| Formula | Case | Functional | Remark | Minimum adsorbate–surface Si–Co distance [angstrom] | Shortest silicon-silicon bond from adsorbate to surface [angstrom] | Minimum adsorbate–surface H–Si distance [angstrom] | Minimum adsorbate–surface H–Co distance [angstrom] | Longest silicon-hydrogen bond length in the adsorbate [angstrom] | d(Si–Si) in the adsorbate [angstrom] |
|---|---|---|---|---|---|---|---|---|---|
| Si2H6 on Co/Si-terminated CoSi(100) with preadsorbed acac (2.6 nm⁻²) | 1.56 nm² cell, acac: acetylacetonate | rev-vdW-DF2 | the surface itself rearranges; the layer rearranges into a higher form than its reference, and a lower one may exist; it may split as it lands | 2.25 | 2.64 | 1.82 | 1.51 | 1.86 | 2.40 |